First-principles data

L11 NiCu, at 3 GPa by DFT-PBE (remark: doubtful) → mean density of states in a window of roughly ±0.2 eV centred on E_F 0.863 states/eV per atom, spin polarization around the Fermi energy -20.84 %
trigonal SnReS2Se2 (No. 156) by DFT (LDA) → mean density of states in a window of roughly ±0.2 eV centred on E_F 0.498 states/eV per atom
tetragonal Mn2Sb (dimanganese antimonide) (No. 129), spins alternating (110) planes by DFT-r2SCAN → mean density of states in a window of roughly ±0.2 eV centred on E_F 0.552 states/eV per atom, spin polarization around the Fermi energy 21.70 %, max. atomic spin moment m_s 3.698 μ_B; vs experiment: Mn2Sb (Cu2Sb type, P4/nmm): ordered moment 3.87 μB (for Mn, Mn II site)
monoclinic titanium molybdenum sulfide (TiMoS4) (No. 6) by PBE+D3(BJ) → mean density of states in a window of roughly ±0.2 eV centred on E_F 0.574 states/eV per atom
RuIr (P-6m2) by DFT-PBEsol → mean density of states in a window of roughly ±0.2 eV centred on E_F 0.912 states/eV per atom, ⟨v_F⟩ 5.310 10⁵ m/s, unscreened plasma energy averaged over polarisation directions 8.172 eV, bare in-plane plasma frequency ω_p,ab 8.206 eV, intraband plasma frequency ω_p (E ∥ c) 8.102 eV, direction-averaged ρλ 4.968 10⁻¹⁶ Ω m²
AgCu5AlSn (R3m) by DFT-PBEsol → mean density of states in a window of roughly ±0.2 eV centred on E_F 0.251 states/eV per atom
trigonal SnReS3Se (No. 156), -1.2% uniaxial strain along [0001] by PBE+D3(BJ) → mean density of states in a window of roughly ±0.2 eV centred on E_F 0.478 states/eV per atom, strain-induced change in total energy 0.574 meV atom⁻¹, tension-positive uniaxial stress -0.548 GPa
orthorhombic scandium titanium carbide (ScTi3C4) (No. 65), +3% biaxial strain in the (010) plane by DFT-PBE → mean density of states in a window of roughly ±0.2 eV centred on E_F 0.275 states/eV per atom, strain-induced change in total energy 27.32 meV atom⁻¹, direction-averaged in-plane stress σ_ip (positive for tension) 12.57 GPa
cubic NbMn2Al intermetallic (No. 225), on the lattice of NbRu2Al by LDA (VWN) → mean density of states in a window of roughly ±0.2 eV centred on E_F 0.901 states/eV per atom, ⟨v_F⟩ 1.977 10⁵ m/s, spin polarization around the Fermi energy -92.80 %, max. atomic spin moment m_s 1.210 μ_B
PtCuSn2 (P-3m1) by PBEsol+SOC → mean density of states in a window of roughly ±0.2 eV centred on E_F 0.401 states/eV per atom, ⟨v_F⟩ 8.489 10⁵ m/s
hexagonal molybdenum cobalt silicide (MoCoSi) (No. 189), +1.5% uniaxial strain along [11-20] by DFT-PBE → mean density of states in a window of roughly ±0.2 eV centred on E_F 1.099 states/eV per atom, strain-induced change in total energy 2.312 meV atom⁻¹, tension-positive uniaxial stress 3.902 GPa
face-centered cubic tantalum by DFT-PBEsol → mean density of states in a window of roughly ±0.2 eV centred on E_F 1.238 states/eV per atom, ⟨v_F⟩ 5.530 10⁵ m/s
orthorhombic titanium molybdenum silicide (TiMoSi2) (No. 26), +2.25% biaxial strain in the (100) plane by DFT-PBE → mean density of states in a window of roughly ±0.2 eV centred on E_F 0.824 states/eV per atom, strain-induced change in total energy 9.059 meV atom⁻¹, direction-averaged in-plane stress σ_ip (positive for tension) 3.711 GPa
monoclinic HfNb5 intermetallic (No. 10) by DFT-PBE → mean density of states in a window of roughly ±0.2 eV centred on E_F 1.433 states/eV per atom
tetragonal LiCu4PBi2 (No. 123) by WC → mean density of states in a window of roughly ±0.2 eV centred on E_F 0.317 states/eV per atom
HfWN2 (P-6m2), -1.2% biaxial strain in the (0001) plane by PW91 → mean density of states in a window of roughly ±0.2 eV centred on E_F 0.230 states/eV per atom, ⟨v_F⟩ 2.816 10⁵ m/s
tetragonal Ta2W2Mo intermetallic (No. 107), +1% biaxial strain in the (001) plane by DFT-PBE → mean density of states in a window of roughly ±0.2 eV centred on E_F 0.524 states/eV per atom, strain-induced change in total energy 4.337 meV atom⁻¹, direction-averaged in-plane stress σ_ip (positive for tension) 4.426 GPa
monoclinic Ru2Pt intermetallic (No. 12) by DFT-PBE → mean density of states in a window of roughly ±0.2 eV centred on E_F 0.950 states/eV per atom
molybdenum rhenium sulfide (MoReS4), 2D sheet by DFT-PBE → mean density of states in a window of roughly ±0.2 eV centred on E_F 0.489 states/eV per atom
hexagonal YZn5 intermetallic (No. 191), on the lattice of YNi5 by DFT-PBEsol → mean density of states in a window of roughly ±0.2 eV centred on E_F 0.290 states/eV per atom
hexagonal Ti3Co3GeSi2 (No. 189), -0.8% biaxial strain in the (0001) plane by optB86b-vdW → mean density of states in a window of roughly ±0.2 eV centred on E_F 0.746 states/eV per atom
monoclinic CoFe intermetallic (No. 11) by DFT-PBEsol → mean density of states in a window of roughly ±0.2 eV centred on E_F 0.913 states/eV per atom, ⟨v_F⟩ 3.114 10⁵ m/s, spin polarization around the Fermi energy -64.97 %, max. atomic spin moment m_s 2.561 μ_B; vs experiment: Fe0.5Co0.5 (B2, Pm-3m): ordered moment 3 μB (for Fe, ordered alloy, approximate value, polarised neutron diffraction)
monoclinic MoNbRe2 intermetallic (No. 12) by DFT-PBE → mean density of states in a window of roughly ±0.2 eV centred on E_F 0.750 states/eV per atom, ⟨v_F⟩ 6.155 10⁵ m/s
orthorhombic Mn3Ni3Sn2 intermetallic (No. 38), -2.4% biaxial strain in the (001) plane by vdW-DF-C09 → mean density of states in a window of roughly ±0.2 eV centred on E_F 0.848 states/eV per atom, spin polarization around the Fermi energy -3.96 %, max. atomic spin moment m_s 2.154 μ_B